Computed values

hexagonal SiC (P63mc), Nb substituting for Si at the C-core vacancy-type Frank partial dislocation, 4H polytype, b = 1/4[0001], ξ along ⟨11-20⟩, faulted (0001) plane, lowest-energy core among those searched, 12.3 Å line length per defect by DFT (r2SCAN) (remark: this method missed its lab check in Si) -> segregation energy from the bulk (charge state +1) to the dislocation core (charge state 0), Fermi level at mid-gap, sign chosen so that positive means attraction 2.19 eV, Eb to the dislocation (q = +1, Eb > 0 attractive) 2.15 eV, Eb to the dislocation (q = 0, Eb > 0 attractive) 2.67 eV
an extra Sn atom in amorphous TaB2, relaxed from the largest voids, mean over sites by PBEsol on r2SCAN geometries (remark: not checked against measurements; a learned potential made the glass) -> solution energy referenced to bulk Sn 3.52 eV
the reactant complex of the gas-phase ligand exchange Cu(acac)2 + AlI3 → Cu(acac)I + Al(acac)I2, doublet; acac: acetylacetonate by PBE0-D3(BJ)//ωB97X-D3(BJ) (remark: not checked against measurements) -> enthalpy relative to the separated reactants at 298 K -153.0 kJ/mol
hexagonal Ru (P63/mmc), interstitial O paired with Al substituting for Ru, 96-atom host supercell by DFT (r2SCAN) (remark: not checked against measurements) -> E_bind for the most energetically favourable geometry found (positive if bound) 1.227 eV
bare (0001)-oriented α-Al2O3 substrate, ordered monolayer of the carboxylic acid C7H5F9O2 (R-COOH → RCOO* + H*, R = 1H,1H,2H,2H-perfluorohexyl, H* on a surface anion), Γ = 3.41 molecules nm⁻², 2/cell by optB88-vdW on rev-vdW-DF2 geometries (remark: not checked against measurements) -> grafting energy per molecule from the vapour onto the ungrafted surface (favourable when negative) -3.16 eV
gas-phase abstraction Ru(PhEt)(chd) + F → Ru(cyclo[C(CHCH3)CHCHCHCHCH])(chd) + HF, PhEt: ethylbenzene, chd: 1,3-cyclohexadiene by transition-state theory with Eckart tunneling on r2SCAN-D4//ωB97X-D3(BJ) (remark: not checked against measurements; in ωB97M-V at 300 °C it's limited by collisions, so only an upper bound; overstated, as the saddle lies below the reactants) -> log10 of the bimolecular rate constant in cm³/(molecule·s) at 100 °C (high-pressure limit) -9.3, log10 of the bimolecular rate constant in cm³/(molecule·s) at 200 °C (high-pressure limit) -9.2, log10 of the bimolecular rate constant in cm³/(molecule·s) at 300 °C (high-pressure limit) -9.2, log10 of the bimolecular rate constant in cm³/(molecule·s) at 400 °C (high-pressure limit) -9.2
bare RuAl(110), C atom (bonded to 3 H and Si; one of 3 alike) of intact adsorbed SiMe3(OMe), coverage 1.00 per nm² by RPBE ΔSCF on r2SCAN+rVV10 geometries (remark: not checked against measurements; at best metastable, as a reacted form is lower; the hole is probably overscreened in this small cell; a charge-transfer final state, so the main line may lie higher) -> core-level C 1s binding-energy shift (relative to C bonded to 3 H and Si in gaseous SiMe3(OMe), after adding the adsorbate-free surface's work function) 0.02 eV
baddeleyite-type HfO2, Ba incorporated on the Hf sublattice neighboring the O vacancy (Ba_{Hf}–V_{O}), at the O site with 3 Hf neighbors (average distance 2.08 Å), spin moment 0 μB in the -2 charge state and 1 μB in the -3 charge state by HISS (remark: the host also self-traps holes; such values missed their lab check) -> PL FWHM (0 K, hole capture, initial charge -3) 0.50 eV
non-crystalline In-Zn oxide of metal composition In:Zn = 2:1, Zn atom (bonded to 4 O at 1.95 to 2.07 Å), pristine structure from quench run 4 by LAK on r2SCAN geometries (remark: such values missed their lab check; a learned potential made the glass) -> ⁶⁷Zn NMR quadrupolar coupling parameter C_Q 21.6 MHz
non-crystalline Ga-Zn oxide of metal composition Ga:Zn = 1:5, O atom (bonded to 1 Ga and 3 Zn; 2.97 Å from the defect) at interstitial H (charge -1; as H on metal; nearest metals Zn at 1.6 Å, Zn at 1.7 Å, Zn at 2.4 Å, Zn at 2.4 Å and Zn at 3.0 Å) by DFT (r2SCAN) (remark: such values missed their lab check; a learned potential made the glass; usually not the lowest form at this charge) -> ¹⁷O C_Q -2.62 MHz, asymmetry parameter η of the electric field gradient tensor 0.18
non-crystalline In-Ga oxide of metal composition In:Ga = 2:1, O atom (bonded to 1 In and 2 Ga; 3.12 Å from the defect) at an O vacancy (charge 0; the missing O was bonded to 4 In; nearest metals In at 1.8 Å, In at 2.1 Å, In at 2.3 Å, In at 2.7 Å and Ga at 3.7 Å) by DFT (r2SCAN) (remark: such values missed their lab check; a learned potential made the glass) -> ¹⁷O C_Q 5.70 MHz, asymmetry parameter η of the electric field gradient tensor 0.11
InAl3P4 (P-43m), Pt on In's site, an ordered alloy by hybrid DFT (HSE06) -> lowest stable defect charge state -2 e
monoclinic ZrO2(-111), bare, reaction Zr(NMe2)4 → Zr(NMe2)3* + NMe2* (dissociative adsorption), 1.33 nm² supercell by r2SCAN+rVV10 (remark: other bonds change too; the saddle covers only a later part of the step) -> ΔZPE‡ relative to the adsorbed pre-reaction complex -0.03 eV, zero-point correction to ETS − E(separated reactants) -0.04 eV
β-Si3N4 (P63/m), Mg incorporated on the Si sublattice neighboring a Si-on-N antisite (Mg_{Si}–Si_{N}), 3-fold Si-coordinated N site, mean distance 1.74 Å, total magnetic moment 1 μB for q = +2 and 0 μB for q = +1, metastable configuration for q = +1 by HISS (remark: it has rearranged away from the named sites; this method missed its lab check) -> (2+/+) thermodynamic transition level above the valence band edge 3.72 eV, (2+/+) thermodynamic transition level below the conduction band edge 2.91 eV
dissociation of adsorbed SiHCl3 into adsorbed SiCl3 and adsorbed H on the Si-terminated (011) surface of PtSi (b < a < c setting) precovered with 15.8 Si per nm², surface cell area 1.58 nm² by r2SCAN+rVV10//rev-vdW-DF2 (remark: the same calculation in rev-vdW-DF2 missed its lab check on clean surfaces' barriers; the saddle has no imaginary mode on a rigid slab; the search may have missed a lower arrangement of the layer) -> barrier height from the adsorbed reactant to the transition state 0.66 eV, apparent activation energy relative to the gas-phase reactant 0.22 eV
non-crystalline In–Ga–Zn oxide with [In]:[Ga]:[Zn] = 1:4:1, O atom (neighbours Ga at 1.83 Å (which has 4 O), Ga at 1.92 Å (5 O), Ga at 1.98 Å (5 O)), sample 1, generated by quenching, no defect introduced, smeared by 1 eV, energy axis anchored to the peak position measured for ZnO by LAK with a full core hole on r2SCAN geometries (remark: not checked against measurements; a learned potential made the glass) -> O K-edge XAS peak cross-section (1st of 4 peaks) 0.95 Mb, O K-edge absorption cross section at the 2nd of 4 peaks 0.85 Mb, photoabsorption cross-section σ at the 3rd of 4 O K-edge peaks 0.55 Mb, oxygen K-edge X-ray absorption cross section at peak 4 of 4 0.46 Mb
(101) surface of α-cristobalite SiO2 with 4.9 Q³ silanols per nm², reaction O-Al(OiPr)2* + H2O → O-Al(OH)(OiPr)* + iPrOH (co-reactant's ligand exchange; following O-H* + Al(OiPr)3 → O-Al(OiPr)2* + iPrOH; the grafted Al is bonded to one O and one OH of the surface), 1.63 nm² supercell by r2SCAN+rVV10 (remark: not checked against measurements) -> E(pre-reaction complex) − E(surface) − E(gas-phase reactant) -1.09 eV, ΔE_rxn (separated reactants → separated products) 1.18 eV, energy of the separated products relative to the separated reactants for the best site identified 0.14 eV, reaction energy ΔE from non-interacting reactants to adsorbed products, desorption not included -0.91 eV, desorption energy of the gas-phase product 2.09 eV
AlN, Hf incorporated on the Al sublattice neighboring Li incorporated on the Al sublattice (Hf_{Al}–Li_{Al}), charge +1, spin 1, about Cs symmetry, nucleus: Hf with 5 N at 1.99 to 2.82 Å, part of the defect, 4.43 Å from the atom with the most spin by DD-PBE0 on HSE06 geometries (remark: the isotropic part lacks core polarization) -> Hf-177 isotropic HFCC -0.02 MHz, dipolar ¹⁷⁷Hf hyperfine coupling constant T (A∥ = a_iso + 2T) 0.51 MHz
clean Si(001)-(2×1) surface, band of the scissor of BH2 bonded to C and Si (one mode per cell) at the reacting site after the step BH3(g) → BH2* + H* (at the two atoms of one dimer (bare Si and bare C)), cell area 2.4 nm² by r2SCAN+rVV10 (remark: not checked against measurements; the product may have lower forms) -> integrated IR absorption intensity per cell, polarised along the surface normal 9.6 km/mol
GaN (P63mc), recoiling N atom, wurtzite structure, bonded to 4 Ga, 192-atom cell at 0 K, kicked about 3° off the line of one of its bonds, towards that neighbour, 3° from pointing at a bonded neighbour, 71° from the c axis, on a line that passes 0.1 Å from the Ga atom 1.9 Å ahead, one trajectory after a recoil of 29.7 eV by DFT (r2SCAN) (remark: not checked against measurements) -> trajectory's peak potential energy above that of the defect-free crystal 25.36 eV
underdense amorphous InGaZnO4 of density 4.75 g/cm³, metal with the most spin at an O vacancy holding one H (charge 0; with one electron trapped on metals) by DFT (r2SCAN) (remark: not checked against measurements; a learned potential made the glass; this method's Ga and In couplings were 30 to 70% too small in two measured radicals; the isotropic part lacks core polarization; such forms are almost never the stable ones; some sites may ionize in a larger cell; some sites have a separate and much higher structure than the next lower charge's) -> a_iso(¹¹⁵In), mean of 18 In sites 5872 MHz, ¹¹⁵In isotropic hyperfine parameter a_iso (lower end of the range over 18 sites where that metal is In) 2624 MHz, isotropic ¹¹⁵In HFCC (maximum over 18 sites with In as that atom) 7816 MHz, variation (1σ) of the isotropic hyperfine coupling constant of the ¹¹⁵In nucleus over 18 sites where that metal is In 1561 MHz, ⟨A_iso⟩ for ¹¹⁵In over the 10 sites bonded to 3 O 6711 MHz, ⟨A_iso⟩ for ¹¹⁵In over the 4 sites bonded to 4 O 5575 MHz
Hf0.5Zr0.5O2:Zn (Pca2₁, 3.12% cation-site substitution, 1.56% of O sites vacant for charge balance), ε = 0% (biaxial), (111) film, Zr16Hf15ZnO63 SQS supercell, uniform P reversal, spacer and polar layers trading places by HSE06 on r2SCAN+rVV10 geometries -> calculated E_gap (at the transition state) 5.4 eV
reaction Ir(MeCp)(chd)* → Ir(chd)* + (MeCp)* on Ir(211) precovered with 7.7 CO per nm², 1.82 nm² cell, chd: 1,3-cyclohexadiene by rev-vdW-DF2 (remark: this method missed its lab check on clean surfaces' barriers; it binds differently on the clean surface) -> ETS(covered) − ETS(clean), both relative to the gas phase 2.49 eV
amorphous Ga-Zn oxide (Ga:Zn = 1:2), Zn atom (bonded to 4 O; 3.54 Å from the defect) at an O vacancy with one H 2.4 Å away (charge -1; as H on metal; the missing O was bonded to 1 Ga and 3 Zn; the metals nearest to the vacant site are Zn at 1.6 Å, Ga at 1.8 Å, Zn at 2.0 Å, Zn at 2.5 Å and Zn at 3.5 Å) by DFT (r2SCAN) (remark: not checked against measurements; a learned potential made the glass; metals trap two of the electrons, and in HSE06 such forms are almost never as stable as charge +1; without the cell's charged background, about 0.2 eV higher per unit of positive charge; with the core hole its sign may differ) -> Zn 1s binding energy shift without final-state effects, relative to the Zn average in the defect-free film 0.13 eV, ΔEB(Zn 1s, initial state) with respect to the same site in the defect-free cell -0.13 eV